Calculated properties

Calculations on a free-standing (001) film of 6 cation layers cut from θ (C2/m) Al2O3 (indexed on a 11.8 × 2.9 × 5.6 Å cell, in-plane lattice relaxed, with areas as cut, bare) with r2SCAN+rVV10 (remark: not checked against measurements; the k-mesh can miss a band edge) yield an electron affinity from the bulk CBM, averaged over both surfaces of 4.63 eV.
Calculations on a free-standing (111) film of 3 cation layers cut from non-polar orthorhombic (Pbcn) ZrO2 (indexed on a 5.0 × 5.6 × 5.2 Å cell, bare) with one-shot HSE06 on r2SCAN+rVV10 orbitals and geometries (remark: not checked against measurements; the Pbcn crystal isn't quite a minimum; it may have no barrier to the lower form; only metastable; the k-mesh can miss a band edge) yield an electron affinity from the bulk band edge for the surface with the higher vacuum level of 2.08 eV and an EA (bulk band edge, lower-vacuum-level surface) of 1.63 eV.
With HSE06 on r2SCAN+rVV10 geometries, we obtain for a freestanding (011)-oriented monoclinic HfO₂ (P21/c) thin film with a thickness of 8 cation layers (with 1 × (3 O replaced by 2 N) on each face per 37 Å² cell) (remark: not checked against measurements; the k-mesh can miss a band edge) an electron affinity from the bulk CBM, averaged over both surfaces of 0.27 eV.
With r2SCAN+rVV10, we obtain for an antipolar Pbca Hf₀.₅Zr₀.₅O₂ (011) slab in vacuum (8 cation layers) (indexed on a 10.0 × 5.2 × 5.1 Å cell, Hf and Zr in alternate planes, with 6 H2O taken up on each face per 73 Å² cell) (remark: not checked against measurements; some molecules are loosely bound and turn easily; sensitive to the arrangement of H; the k-mesh can miss a band edge) an electron affinity from the bulk band edge for the surface with the higher vacuum level of 1.67 eV and an EA (bulk band edge, lower-vacuum-level surface) of 1.55 eV.
Calculations on a freestanding anatase-phase (I41/amd) TiO₂ nanosheet with (101) faces and 4 cation layers (2×1 cell, with 1 × (3 O replaced by 2 N) on each face per 39 Å² cell) with r2SCAN+rVV10 (remark: not checked against measurements; the k-mesh can miss a band edge) yield an electron affinity from the bulk CBM, averaged over both surfaces of 4.24 eV.
Calculations on an unsupported 5-cation-layer slab model of the (111) surface of cubic fluorite CeO₂ (Fm-3m) (with 3 NH3 taken up on each face per 51 Å² cell) with r2SCAN+rVV10 (remark: not checked against measurements; some molecules are loosely bound and turn easily; sensitive to the arrangement of H; the k-mesh can miss a band edge) yield an electron affinity from the bulk CBM, averaged over both surfaces of 3.04 eV.